crystal & symmetry & functional & result \\
\hline
Cu$_{4}$Sn & R-3m, #166 & PBEsol & mean atomic volume 14.3 Å3/atom \\
NaLaIn2I6 & R3 & PET-OMat-S (machine-learned potential) & K$_{0}$ 11 GPa \\